Relaxed structures from a DFT study of AlI adsorbed on Al-terminated θ-CuAl2(001) precovered with 15.7 Al per nm²

They can include metastable forms and reference structures, such as a clean host or a free molecule. Learned potentials proposed many of the starting structures, and made any amorphous part.

A slab (Al88Cu24I), relaxed in rev-vdW-DF2 with the first 48 atoms held:
113
Lattice="12.0884 0 0 0 12.0884 0 0 0 27.5" pbc="T T F"
Al 3.979 0.957 6
Al 10.023 0.957 6
Al 0.957 2.065 6
Al 7.001 2.065 6
Al 5.088 3.979 6
Al 11.132 3.979 6
Al 2.065 5.088 6
Al 8.11 5.088 6
Al 3.979 7.001 6
Al 10.023 7.001 6
Al 0.957 8.11 6
Al 7.001 8.11 6
Al 5.088 10.023 6
Al 11.132 10.023 6
Al 2.065 11.132 6
Al 8.11 11.132 6
Cu 0 0 7.218
Cu 6.044 0 7.218
Cu 3.022 3.022 7.218
Cu 9.066 3.022 7.218
Cu 0 6.044 7.218
Cu 6.044 6.044 7.218
Cu 3.022 9.066 7.218
Cu 9.066 9.066 7.218
Al 2.065 0.957 8.435
Al 8.11 0.957 8.435
Al 5.088 2.065 8.435
Al 11.132 2.065 8.435
Al 0.957 3.979 8.435
Al 7.001 3.979 8.435
Al 3.979 5.088 8.435
Al 10.023 5.088 8.435
Al 2.065 7.001 8.435
Al 8.11 7.001 8.435
Al 5.088 8.11 8.435
Al 11.132 8.11 8.435
Al 0.957 10.023 8.435
Al 7.001 10.023 8.435
Al 3.979 11.132 8.435
Al 10.023 11.132 8.435
Cu 0 0 9.653
Cu 6.044 0 9.653
Cu 3.022 3.022 9.653
Cu 9.066 3.022 9.653
Cu 0 6.044 9.653
Cu 6.044 6.044 9.653
Cu 3.022 9.066 9.653
Cu 9.066 9.066 9.653
Al 3.981 0.939 10.794
Al 7.037 2.023 10.845
Al 0.959 2.057 10.84
Al 5.072 3.985 10.817
Al 11.161 3.951 10.813
Al 2.09 5.108 10.814
Al 8.108 5.104 10.764
Al 9.995 7.002 10.757
Al 0.962 8.095 10.815
Al 6.965 8.136 10.82
Al 5.1 10.008 10.84
Al 11.084 10.08 10.839
Al 2.082 11.145 10.785
Al 10.014 0.941 10.859
Al 3.982 7.002 10.862
Al 8.098 11.144 10.876
Cu 0.02 0.018 12.135
Cu 6.061 -0.001 12.148
Cu 3.025 3.018 12.064
Cu 9.104 3.019 12.127
Cu 12.08 6.034 12.129
Cu 3.024 9.002 12.134
Cu 9.025 9.117 12.133
Cu 5.971 6.042 12.153
Al 6.97 3.917 12.962
Al 9.894 5.218 12.977
Al 11.138 8.163 12.972
Al 0.912 9.983 12.979
Al 5.067 2.115 13.056
Al 0.965 3.96 13.113
Al 3.997 11.079 13.127
Al 2.128 1.007 13.181
Al 7.961 7.13 13.177
Al 8.146 0.947 13.327
Al 11.112 2.027 13.28
Al 2.128 6.856 13.274
Al 10.021 11.197 13.326
Al 3.943 4.905 13.419
Al 5.058 8.08 13.399
Al 6.981 10.04 13.379
Al 11.867 6.25 14.736
Al 2.746 9.113 14.747
Al 5.878 0.222 14.81
Al 8.958 3.267 14.758
Al 6.183 5.81 14.767
Al 9.255 8.921 14.773
Al 0.247 11.9 14.808
Al 0.831 2.474 15.348
Al 3.523 2.458 15.326
Al 6.254 3.023 15.404
Al 12.03 9.065 15.391
Al 2.063 4.91 15.491
Al 9.027 6.073 15.477
Al 3.019 11.853 15.558
Al 5.11 9.9 15.69
Al 10.556 1.498 16.047
Al 4.351 7.333 16.15
Al 7.65 10.62 16.15
Al 7.12 7.917 16.174
Al 7.939 1.196 16.306
Al 11.037 4.252 16.315
Al 10.314 10.908 16.307
Al 1.635 7.341 16.485
Al 4.498 4.666 16.553
I 11.048 4.93 18.786

A slab (Al88Cu24I), relaxed in rev-vdW-DF2 with the first 48 atoms held:
113
Lattice="12.0884 0 0 0 12.0884 0 0 0 27.5" pbc="T T F"
Al 3.979 0.957 6
Al 10.023 0.957 6
Al 0.957 2.065 6
Al 7.001 2.065 6
Al 5.088 3.979 6
Al 11.132 3.979 6
Al 2.065 5.088 6
Al 8.11 5.088 6
Al 3.979 7.001 6
Al 10.023 7.001 6
Al 0.957 8.11 6
Al 7.001 8.11 6
Al 5.088 10.023 6
Al 11.132 10.023 6
Al 2.065 11.132 6
Al 8.11 11.132 6
Cu 0 0 7.218
Cu 6.044 0 7.218
Cu 3.022 3.022 7.218
Cu 9.066 3.022 7.218
Cu 0 6.044 7.218
Cu 6.044 6.044 7.218
Cu 3.022 9.066 7.218
Cu 9.066 9.066 7.218
Al 2.065 0.957 8.435
Al 8.11 0.957 8.435
Al 5.088 2.065 8.435
Al 11.132 2.065 8.435
Al 0.957 3.979 8.435
Al 7.001 3.979 8.435
Al 3.979 5.088 8.435
Al 10.023 5.088 8.435
Al 2.065 7.001 8.435
Al 8.11 7.001 8.435
Al 5.088 8.11 8.435
Al 11.132 8.11 8.435
Al 0.957 10.023 8.435
Al 7.001 10.023 8.435
Al 3.979 11.132 8.435
Al 10.023 11.132 8.435
Cu 0 0 9.653
Cu 6.044 0 9.653
Cu 3.022 3.022 9.653
Cu 9.066 3.022 9.653
Cu 0 6.044 9.653
Cu 6.044 6.044 9.653
Cu 3.022 9.066 9.653
Cu 9.066 9.066 9.653
Al 3.961 0.945 10.792
Al 9.995 0.921 10.778
Al 0.971 2.061 10.834
Al 6.983 2.077 10.8
Al 11.164 3.952 10.805
Al 8.106 5.116 10.772
Al 10.009 6.998 10.776
Al 1.01 8.081 10.84
Al 6.977 8.141 10.835
Al 5.1 10.01 10.845
Al 11.144 10.018 10.794
Al 2.087 11.129 10.799
Al 5.012 4.036 10.863
Al 2.084 5.096 10.855
Al 3.972 7.018 10.894
Al 8.096 11.112 10.861
Cu 0.005 12.081 12.041
Cu 9.068 3.034 12.113
Cu 0.015 6.016 12.109
Cu 6 6.077 12.143
Cu 6.088 12.082 12.116
Cu 2.984 3.006 12.158
Cu 3.032 9.067 12.158
Cu 9.069 9.123 12.166
Al 5.096 2.094 13.021
Al 11.164 2.065 13.034
Al 6.934 3.954 12.986
Al 9.922 5.208 13.006
Al 11.231 8.162 12.951
Al 8.257 0.855 13.143
Al 0.934 10.09 13.101
Al 4.033 11.139 13.142
Al 1.975 0.899 13.221
Al 7.987 7.137 13.197
Al 0.969 4.014 13.305
Al 3.921 5.085 13.336
Al 2.083 6.982 13.29
Al 10.217 11.104 13.329
Al 5.081 8.122 13.393
Al 7.028 10.046 13.422
Al 6.066 0.29 14.743
Al 8.917 3.187 14.666
Al 11.853 6.153 14.734
Al 3.126 2.797 14.841
Al 6.209 5.844 14.802
Al 9.333 8.923 14.79
Al 2.844 9.24 14.818
Al 10.115 0.791 15.317
Al 0.402 2.198 15.317
Al 6.038 3.08 15.422
Al 0.042 8.844 15.4
Al 9.054 6.09 15.513
Al 0.628 11.59 15.455
Al 3.307 0.045 15.572
Al 5.231 10.065 15.767
Al 4.526 7.488 16.148
Al 7.198 8.04 16.144
Al 1.368 4.51 16.192
Al 1.876 7.113 16.222
Al 7.833 10.837 16.188
Al 4.121 4.833 16.252
Al 10.72 4.13 16.418
Al 7.862 1.489 16.555
Al 10.492 10.566 16.613
I 9.496 2.935 18.575

A slab (Al88Cu24I), relaxed in rev-vdW-DF2 with the first 48 atoms held:
113
Lattice="12.0884 0 0 0 12.0884 0 0 0 27.5" pbc="T T F"
Al 3.979 0.957 6
Al 10.023 0.957 6
Al 0.957 2.065 6
Al 7.001 2.065 6
Al 5.088 3.979 6
Al 11.132 3.979 6
Al 2.065 5.088 6
Al 8.11 5.088 6
Al 3.979 7.001 6
Al 10.023 7.001 6
Al 0.957 8.11 6
Al 7.001 8.11 6
Al 5.088 10.023 6
Al 11.132 10.023 6
Al 2.065 11.132 6
Al 8.11 11.132 6
Cu 0 0 7.218
Cu 6.044 0 7.218
Cu 3.022 3.022 7.218
Cu 9.066 3.022 7.218
Cu 0 6.044 7.218
Cu 6.044 6.044 7.218
Cu 3.022 9.066 7.218
Cu 9.066 9.066 7.218
Al 2.065 0.957 8.435
Al 8.11 0.957 8.435
Al 5.088 2.065 8.435
Al 11.132 2.065 8.435
Al 0.957 3.979 8.435
Al 7.001 3.979 8.435
Al 3.979 5.088 8.435
Al 10.023 5.088 8.435
Al 2.065 7.001 8.435
Al 8.11 7.001 8.435
Al 5.088 8.11 8.435
Al 11.132 8.11 8.435
Al 0.957 10.023 8.435
Al 7.001 10.023 8.435
Al 3.979 11.132 8.435
Al 10.023 11.132 8.435
Cu 0 0 9.653
Cu 6.044 0 9.653
Cu 3.022 3.022 9.653
Cu 9.066 3.022 9.653
Cu 0 6.044 9.653
Cu 6.044 6.044 9.653
Cu 3.022 9.066 9.653
Cu 9.066 9.066 9.653
Al 3.965 0.937 10.77
Al 9.987 0.92 10.788
Al 0.952 2.068 10.804
Al 7.011 2.084 10.82
Al 5.051 4.029 10.845
Al 11.157 3.959 10.807
Al 8.082 5.097 10.797
Al 9.998 6.999 10.758
Al 1.006 8.059 10.837
Al 6.98 8.132 10.835
Al 5.116 10.01 10.839
Al 11.15 10.005 10.786
Al 2.091 11.122 10.777
Al 2.082 5.105 10.854
Al 3.99 7.003 10.891
Al 8.091 11.124 10.874
Cu 2.968 3.027 12.125
Cu 9.093 3.045 12.108
Cu 0.007 6.002 12.128
Cu 3.056 9.044 12.139
Cu 0.024 12.056 12.1
Cu 6.11 0.021 12.155
Cu 6.012 6.052 12.156
Cu 9.072 9.143 12.153
Al 5.098 2.153 12.934
Al 2.123 0.864 13.05
Al 11.185 2.047 13.025
Al 9.895 5.237 12.989
Al 11.18 8.113 12.977
Al 0.931 9.973 13.008
Al 7.046 3.953 13.13
Al 7.99 7.151 13.173
Al 4.081 11.08 13.17
Al 10.039 11.244 13.208
Al 8.158 1.073 13.333
Al 0.964 4.003 13.311
Al 3.915 5.082 13.281
Al 2.068 6.974 13.311
Al 5.101 8.15 13.369
Al 7.04 10.105 13.445
Al 5.91 0.314 14.772
Al 2.999 2.787 14.804
Al 9.372 3.294 14.821
Al 6.09 5.897 14.794
Al 11.842 6.111 14.764
Al 9.36 9.032 14.766
Al 2.857 9.244 14.787
Al 0.318 11.847 14.942
Al 5.64 3.083 15.349
Al 9.932 0.712 15.437
Al 9.175 6.241 15.421
Al 0.082 8.946 15.369
Al 3.062 0.041 15.51
Al 12.051 2.472 15.472
Al 6.992 8.291 15.712
Al 1.337 4.497 16.237
Al 3.935 4.96 16.22
Al 1.821 7.14 16.23
Al 4.466 7.604 16.22
Al 5.012 10.296 16.18
Al 7.785 10.902 16.181
Al 7.668 1.647 16.347
Al 7.616 4.425 16.617
Al 10.519 10.559 16.68
I 7.203 4.99 19.071

A slab (Al88Cu24I), relaxed in rev-vdW-DF2 with the first 48 atoms held:
113
Lattice="12.0884 0 0 0 12.0884 0 0 0 27.5" pbc="T T F"
Al 3.979 0.957 6
Al 10.023 0.957 6
Al 0.957 2.065 6
Al 7.001 2.065 6
Al 5.088 3.979 6
Al 11.132 3.979 6
Al 2.065 5.088 6
Al 8.11 5.088 6
Al 3.979 7.001 6
Al 10.023 7.001 6
Al 0.957 8.11 6
Al 7.001 8.11 6
Al 5.088 10.023 6
Al 11.132 10.023 6
Al 2.065 11.132 6
Al 8.11 11.132 6
Cu 0 0 7.218
Cu 6.044 0 7.218
Cu 3.022 3.022 7.218
Cu 9.066 3.022 7.218
Cu 0 6.044 7.218
Cu 6.044 6.044 7.218
Cu 3.022 9.066 7.218
Cu 9.066 9.066 7.218
Al 2.065 0.957 8.435
Al 8.11 0.957 8.435
Al 5.088 2.065 8.435
Al 11.132 2.065 8.435
Al 0.957 3.979 8.435
Al 7.001 3.979 8.435
Al 3.979 5.088 8.435
Al 10.023 5.088 8.435
Al 2.065 7.001 8.435
Al 8.11 7.001 8.435
Al 5.088 8.11 8.435
Al 11.132 8.11 8.435
Al 0.957 10.023 8.435
Al 7.001 10.023 8.435
Al 3.979 11.132 8.435
Al 10.023 11.132 8.435
Cu 0 0 9.653
Cu 6.044 0 9.653
Cu 3.022 3.022 9.653
Cu 9.066 3.022 9.653
Cu 0 6.044 9.653
Cu 6.044 6.044 9.653
Cu 3.022 9.066 9.653
Cu 9.066 9.066 9.653
Al 3.949 0.947 10.805
Al 9.978 0.938 10.752
Al 0.981 2.059 10.822
Al 6.998 2.089 10.823
Al 11.168 3.946 10.809
Al 8.081 5.095 10.786
Al 9.992 6.991 10.76
Al 11.176 9.989 10.764
Al 2.068 11.12 10.817
Al 8.062 11.137 10.85
Al 5.051 4.034 10.853
Al 2.08 5.09 10.873
Al 3.972 7.014 10.906
Al 1.015 8.06 10.861
Al 6.977 8.125 10.855
Al 5.095 10.012 10.867
Cu 12.071 12.085 12.013
Cu 2.979 2.971 12.14
Cu 9.085 3.016 12.118
Cu 12.078 6.012 12.127
Cu 9.046 9.124 12.116
Cu 6.042 0.039 12.156
Cu 6.014 6.088 12.173
Cu 2.99 9.058 12.178
Al 9.88 5.217 12.938
Al 11.221 8.182 12.948
Al 11.198 2.059 13.017
Al 5.155 2.225 12.972
Al 9.979 11.318 12.97
Al 3.894 11.194 13.092
Al 7.096 4.017 13.158
Al 0.908 10.192 13.216
Al 1.808 0.947 13.323
Al 1.011 4.019 13.321
Al 3.896 5.063 13.268
Al 2.028 6.959 13.31
Al 8.016 7.167 13.28
Al 8.053 1.057 13.369
Al 5.071 8.155 13.381
Al 6.973 10.121 13.381
Al 9.308 9.221 14.62
Al 5.811 0.332 14.789
Al 3.129 2.735 14.809
Al 9.39 3.088 14.821
Al 6.093 5.9 14.796
Al 11.725 6.086 14.786
Al 2.835 9.168 14.835
Al 10.033 0.411 15.361
Al 0.208 2.116 15.441
Al 8.892 5.643 15.375
Al 0.022 8.779 15.408
Al 5.873 3.161 15.454
Al 3.141 12.002 15.579
Al 5.274 9.979 15.692
Al 0.491 11.447 15.771
Al 1.282 4.385 16.139
Al 7.403 7.953 16.136
Al 3.938 4.904 16.159
Al 1.885 7.001 16.215
Al 7.771 10.875 16.174
Al 7.747 1.492 16.295
Al 4.576 7.515 16.296
Al 10.094 7.472 16.91
Al 10.372 10.205 16.965
I 10.973 6.204 18.977

A slab (Al88Cu24I), relaxed in rev-vdW-DF2 with the first 48 atoms held:
113
Lattice="12.0884 0 0 0 12.0884 0 0 0 27.5" pbc="T T F"
Al 3.979 0.957 6
Al 10.023 0.957 6
Al 0.957 2.065 6
Al 7.001 2.065 6
Al 5.088 3.979 6
Al 11.132 3.979 6
Al 2.065 5.088 6
Al 8.11 5.088 6
Al 3.979 7.001 6
Al 10.023 7.001 6
Al 0.957 8.11 6
Al 7.001 8.11 6
Al 5.088 10.023 6
Al 11.132 10.023 6
Al 2.065 11.132 6
Al 8.11 11.132 6
Cu 0 0 7.218
Cu 6.044 0 7.218
Cu 3.022 3.022 7.218
Cu 9.066 3.022 7.218
Cu 0 6.044 7.218
Cu 6.044 6.044 7.218
Cu 3.022 9.066 7.218
Cu 9.066 9.066 7.218
Al 2.065 0.957 8.435
Al 8.11 0.957 8.435
Al 5.088 2.065 8.435
Al 11.132 2.065 8.435
Al 0.957 3.979 8.435
Al 7.001 3.979 8.435
Al 3.979 5.088 8.435
Al 10.023 5.088 8.435
Al 2.065 7.001 8.435
Al 8.11 7.001 8.435
Al 5.088 8.11 8.435
Al 11.132 8.11 8.435
Al 0.957 10.023 8.435
Al 7.001 10.023 8.435
Al 3.979 11.132 8.435
Al 10.023 11.132 8.435
Cu 0 0 9.653
Cu 6.044 0 9.653
Cu 3.022 3.022 9.653
Cu 9.066 3.022 9.653
Cu 0 6.044 9.653
Cu 6.044 6.044 9.653
Cu 3.022 9.066 9.653
Cu 9.066 9.066 9.653
Al 9.987 0.922 10.805
Al 3.96 0.958 10.785
Al 0.954 2.066 10.832
Al 6.997 2.081 10.793
Al 11.161 3.943 10.803
Al 5.043 4.05 10.836
Al 2.087 5.103 10.848
Al 8.107 5.11 10.762
Al 10.003 6.992 10.761
Al 0.984 8.08 10.829
Al 11.111 10.024 10.808
Al 2.07 11.14 10.793
Al 3.981 7.026 10.873
Al 6.994 8.128 10.871
Al 5.112 10.009 10.85
Al 8.087 11.124 10.864
Cu 6.066 0.045 12.142
Cu 2.985 3.016 12.121
Cu 9.065 3.012 12.107
Cu 0.021 5.998 12.108
Cu 6.02 6.114 12.146
Cu 3.008 9.074 12.138
Cu 12.072 12.082 12.083
Cu 9.034 9.112 12.165
Al 5.123 2.208 12.947
Al 7.011 4.011 13.022
Al 9.936 5.166 12.979
Al 11.14 8.09 12.99
Al 0.855 9.995 13.01
Al 11.13 2.058 13.112
Al 3.918 11.216 13.061
Al 1.921 0.988 13.23
Al 8.186 0.931 13.251
Al 0.988 3.964 13.289
Al 3.877 5.089 13.261
Al 2.082 6.992 13.264
Al 8.072 7.059 13.307
Al 5.067 8.192 13.344
Al 10.113 11.187 13.297
Al 7.004 10.117 13.388
Al 5.906 0.411 14.734
Al 6.04 5.895 14.698
Al 11.97 6.087 14.711
Al 9.245 9.026 14.748
Al 3.192 2.791 14.817
Al 8.985 3.163 14.763
Al 2.74 9.252 14.773
Al 0.431 11.605 15.203
Al 0.37 2.246 15.422
Al 5.985 3.186 15.379
Al 12.083 8.822 15.392
Al 3.131 0.035 15.543
Al 10.048 0.796 15.452
Al 5.139 10.105 15.484
Al 9.478 5.649 15.551
Al 7.765 10.902 16.104
Al 1.457 4.465 16.186
Al 1.898 7.118 16.226
Al 7.683 7.374 16.175
Al 4.563 7.577 16.183
Al 4.085 4.901 16.26
Al 7.676 1.491 16.502
Al 10.452 10.533 16.643
Al 6.397 9.108 17.581
I 5.845 9.374 20.021
